Simulation summary

Fe3Co2Pd (space group No. 65) | DFT-PBE | formation energy 0.02 eV per atom